Task: estimate the r²SCAN+D3(BJ) result for InGa5S6 in Cm (on the lattice of InGa5Se6).
Answer: calculated bandgap 1.25 eV

Q: What does BLYP give for fcc gold?
A: The B_0 is 104 GPa.
Experiment gives it a bulk modulus of 171 GPa (fcc, 298 K, from elastic constants).